Calculated properties

DFT (PBEsol) predicts that RbBe2BO3F2 in R32 (on the lattice of CsBe2BO3F2) has an average nearest-neighbor distance of 1.629 Å and an avg. NN distance at the Rb site (6 neighbors) of 2.937 Å.